Si substituting for Ti at the coincidence interface of C54 TiSi2(001) with two sheets of graphene (substituting on the most compressed Ti site, one antisite atom per 0.59 nm², matched at 1:4 surface cells, rotated by 0.1°, graphene strained by -2.8% and -3.4%, with a the shortest axis and c the longest) was studied in r2SCAN+rVV10 (remark: not checked against measurements; an idealized interface, with no sites tried inside the graphene; the antisite atom relaxes over 1 Å off that site), where its segregation energy relative to a substitutional site in bulk TiSi2 (negative = favorable segregation) equals -2.68 eV.

Within DFT-PBEsol, substitutional Si on the Ti site at the coherent C54 TiSi2(001)/O-terminated α-quartz SiO2(0001) interface (one antisite atom per 0.59 nm², matched at 1:1 surface cells, rotated by 0.1°, SiO2 strained by -2.9% and -3.4%, with a the shortest axis and c the longest) (remark: not checked against measurements; an idealized interface, with no sites tried inside the SiO2; the antisite atom relaxes over 1 Å off that site) is found to have an energy change on moving the solute from a substitutional site in bulk TiSi2 to the most stable segregation site of -2.99 eV.